| compound | case | functional | remark | result |
|---|---|---|---|---|
| N on O's site in amorphous Ga-Zn oxide (Ga:Zn = 1:1) | at an O site originally bonded to Ga at 1.86 Å, Ga at 1.87 Å, Zn at 1.93 Å | DD-PBE0 | a learned potential made the glass; not checked against measurements, and a related check on crystals missed; a single hole may be bound too weakly; one site in one model | effective U parameter (correlation energy) 0.90 eV |
| oxygen vacancy near the SiO2/Ge(001) interface | 0.7 Å into the amorphous SiO2 from interface 2, at a site bonded to 1 Ge + 1 Si | DFT-HSE06 | one site in one model; this method missed its lab check | effective correlation energy U for defect charge q = +1 -1.35 eV |